Computed values

We ran PET-OMat-S (machine-learned potential) on iron monoantimonide (Cmcm) (biaxially strained by -0.5% in the (001) plane) and found that its E_strain is 0.441 meV/atom and its average of the two in-plane principal stresses (tension taken as positive) is -0.827 GPa. When As3 Ga2 In4 Sb3 (Amm2) (shear strain of +4.5% between the [100] and [010] directions) is calculated with MACE-MPA-0 (machine-learned potential), the E_strain is 2.827 meV/atom and the shearing stress is 0.776 GPa. We ran MACE-MPA-0 (machine-learned potential) on Ag2 Al1 Li1 (P4/mmm) (biaxially strained by +1.5% in the (001) plane) and found that its E_strain is 1.452 meV/atom and its average of the two in-plane principal stresses (tension taken as positive) is 0.983 GPa. When ordered Ge0.375Si0.625 (Cm) ((100) plane strained biaxially by +3%, remaining dimensions unchanged) is calculated with PBEsol, the E_strain is 22.96 meV/atom and the average of the two in-plane principal stresses (tension taken as positive) is 5.188 GPa. We ran PBEsol+D3(BJ) on Al1 As3 Ga2 (I-4m2) (biaxially strained by +3% in the (001) plane) and found that its E_strain is 13.17 meV/atom and its average of the two in-plane principal stresses (tension taken as positive) is 3.053 GPa. We ran PBE on TiWO5 (Amm2) (-3% biaxial strain in the (100) plane) (remark: doubtful) and found that its E_strain is 39.86 meV/atom. When ordered Sn0.75Si0.25O2 (R-3) ((10-10) plane strained biaxially by +3%, remaining dimensions unchanged) is calculated with rigid-ion Morse (force field), the E_strain is 30.51 meV/atom and the average of the two in-plane principal stresses (tension taken as positive) is 14.62 GPa. When ordered GaP0.4As0.4Sb0.2 (Cm) (biaxially strained by +2% in the (001) plane) is calculated with GFN1-xTB (tight binding), the E_strain is 6.051 meV/atom and the average of the two in-plane principal stresses (tension taken as positive) is 1.957 GPa. We ran SevenNet-0 (machine-learned potential) on CsCuCl3 (C2221) (-1% biaxial strain in the (001) plane) and found that its E_strain is 0.492 meV/atom and its average of the two in-plane principal stresses (tension taken as positive) is -0.278 GPa. When As5 Nb6 P1 (C2) (biaxially strained by +2% in the (001) plane) is calculated with PBE, the E_strain is 15.23 meV/atom and the average of the two in-plane principal stresses (tension taken as positive) is 6.878 GPa. When TaWO4 (P-6m2) (+1.5% biaxial strain in the (0001) plane) is calculated with rVV10 (remark: doubtful), the E_strain is 9.725 meV/atom. When Au1 Ir1 La2 Si2 (Imm2) (-3% strain applied along the [100] axis) is calculated with PET-OMAD-S (machine-learned potential), the E_strain is 2.852 meV/atom and the uniaxial tensile stress (negative in compression) is -1.033 GPa. We ran PET-OMat-S (machine-learned potential) on ordered Mg0.5Zn0.5O (P3m1) (biaxially strained by -2% in the (0001) plane) and found that its E_strain is 6.321 meV/atom and its average of the two in-plane principal stresses (tension taken as positive) is -4.201 GPa. We ran PBEsol on Ca2Nb2O7 (Fd-3m) (+1% biaxial strain in the (110) plane) and found that its E_strain is 2.375 meV/atom and its average of the two in-plane principal stresses (tension taken as positive) is 3.083 GPa. When Co1 Fe1 Mn1 (P3m1) (+1.6% strain applied along the [11-20] axis) is calculated with MEAM (force field), the E_strain is 1.413 meV/atom and the uniaxial tensile stress (negative in compression) is 2.358 GPa. We ran PBEsol on cesium strontium bromide (Pnma) (uniaxial ε_[010] = -2.25%, ε⊥ = 0) and found that its E_strain is 2.433 meV/atom and its uniaxial tensile stress (negative in compression) is -0.792 GPa. When hafnium dioxide (P4_2/nmc) (shear strain of +1.5% between the [100] and [001] directions) is calculated with PBE, the E_strain is 0.052 meV/atom and the shearing stress is 0.100 GPa. We ran WC on ordered Mg0.25Zn0.75O (Amm2) (-3% strain applied along the [010] axis) and found that its E_strain is 3.219 meV/atom and its uniaxial tensile stress (negative in compression) is -2.864 GPa. We ran PBE on tantalum arsenide (I4_1md) (biaxially strained by +1.6% in the (001) plane) and found that its E_strain is 8.055 meV/atom and its average of the two in-plane principal stresses (tension taken as positive) is 4.826 GPa. We ran SevenNet-0 (machine-learned potential) on ordered Ge0.25Si0.75 (Imm2) (biaxially strained by +1% in the (010) plane) and found that its E_strain is 1.976 meV/atom and its average of the two in-plane principal stresses (tension taken as positive) is 1.456 GPa. We ran MACE-MPA-0 (machine-learned potential) on ordered Ge0.5Si2.5N4 (I-4) (biaxially strained by +3% in the (001) plane) and found that its E_strain is 19.44 meV/atom and its average of the two in-plane principal stresses (tension taken as positive) is 10.29 GPa. When ordered In0.5Al0.25Ga0.25As (Pm) (biaxially strained by +0.75% in the (010) plane) is calculated with PET-OMat-S (machine-learned potential), the E_strain is 1.056 meV/atom and the average of the two in-plane principal stresses (tension taken as positive) is 0.828 GPa. When Br2 F2 Ti1 (Cmmm) ((010) plane strained biaxially by +2%, remaining dimensions unchanged) is calculated with PET-OMAD-S+D3(BJ) (machine-learned potential), the E_strain is 8.715 meV/atom and the average of the two in-plane principal stresses (tension taken as positive) is 2.829 GPa. We ran SevenNet-0 (machine-learned potential) on VPtNi (C2/c) (+2.4% biaxial strain in the (001) plane) and found that its E_strain is 15.29 meV/atom and its average of the two in-plane principal stresses (tension taken as positive) is 7.494 GPa. When ordered Sn0.5Ge0.5Se (R-3m) (+0.75% strain applied along the [1-100] axis) is calculated with PBE, the E_strain is 0.282 meV/atom and the uniaxial tensile stress (negative in compression) is 0.522 GPa. We ran PET-OMAD-S (machine-learned potential) on Cu8 Ge2 Hf1 Sr1 (Cmmm) (biaxially strained by -0.8% in the (010) plane) and found that its E_strain is 1.173 meV/atom and its average of the two in-plane principal stresses (tension taken as positive) is -1.662 GPa. We ran MEAM (force field) on Fe2 Mn1 Ni9 (P-3m1) (biaxially strained by +0.75% in the (0001) plane) and found that its E_strain is 1.323 meV/atom and its average of the two in-plane principal stresses (tension taken as positive) is 2.469 GPa. We ran PBE+D3(BJ) on S1 Te1 W1 (P-6m2) ((0001) plane strained biaxially by +2.4%, remaining dimensions unchanged) and found that its E_strain is 15.56 meV/atom and its average of the two in-plane principal stresses (tension taken as positive) is 4.897 GPa. We ran PBE+D3(BJ) on ordered Ga0.5Al0.5As0.5Sb0.5 (R3m) (shear strain of +4.5% between the [1-100] and [11-20] directions) and found that its E_strain is 6.045 meV/atom and its shearing stress is 1.740 GPa. When La2 O8 Sb1 Ta1 (Cm) (biaxially strained by +2% in the (010) plane) is calculated with r2SCAN (remark: doubtful: it includes the strain energy of another functional's geometry), the E_strain is 4.308 meV/atom. We ran PET-OMAD-S (machine-learned potential) on C2 Hf1 W3 (P6_3/mmc) ((0001) plane strained biaxially by +2%, remaining dimensions unchanged) and found that its E_strain is 15.47 meV/atom and its average of the two in-plane principal stresses (tension taken as positive) is 9.045 GPa. When a sheet of Nb2S3Se (+2.4% biaxial strain in its plane) is calculated with MACE-MPA-0 (machine-learned potential), the E_strain is 11.33 meV/atom and the average in-plane stress (tensile positive) is 2.327 N/m.